DFT results

Formula  System  Theory  Remark  Shortest bond length Si-O [Å]  Longest bond length Si-O [Å]
CH₃-terminated amorphous SiO₂ (4.1 Si-CH₃ nm⁻²)  surface Si atom (bonded to 4 O; 2.2 Å below the adsorbate-free surface's top heavy atom) beside reacted ClF3 (split into ClF (with no bond to the surface), CH3F (with CH3 from the slab, with no bond to the surface) and F (on Si)), θ = 0.69 nm⁻²  r2SCAN+rVV10  one small patch, and a learned potential made the glass; other products may be lower  1.60  1.64